DFT results

Mg2PtGa (P63/mmc) by DFT (r2SCAN) → volume 17.7 Å^3/atom
Hf₃SnN₂ (P6₃/mmc, #194) by DFT (r2SCAN) → volume 14.8 Å^3/atom